First-principles data

PBE+D3(BJ) gives MgZnSe₂(101̄0) (space group P6₃mc) (thickness t = 10.8 Å) an ionisation energy of 5.81 eV. DFT-PBE gives the (110) surface of chalcopyrite CuInS2 (space group I-42d) (3.9 Å film) an ionisation energy of 5.41 eV. As measured, CuInS2 (I-42d) has an ionisation energy of 5.05 eV. DFT-PBE predicts that tetragonal BaWO₄(001) (thickness t = 12.9 Å) has an ionisation energy of 6.94 eV. DFT-PBEsol gives the (110) surface of PbSn4Se5 (space group I4/mmm) (6.0 Å film) an ionisation energy of 3.99 eV. DFT (r2SCAN) predicts that 9R-ZnS(112̄0) (thickness t = 3.8 Å) has an ionisation energy of 6.50 eV. As measured, ZnS (phase not stated) has an ionisation energy of 7.5 eV (photothreshold). DFT-PBEsol predicts that GePbCSn(112̄0) (space group R3m) (thickness t = 4.1 Å) has an ionisation energy of 4.57 eV. DFT-PBEsol predicts that vacancy-ordered double perovskite Rb₂SnBr₆(111) (thickness t = 12.3 Å) has an ionisation energy of 6.31 eV. PBE+D3(BJ) predicts that LaAgZnAs₂(112̄0) (space group P3m1) (thickness t = 8.6 Å) has an ionisation energy of 3.78 eV.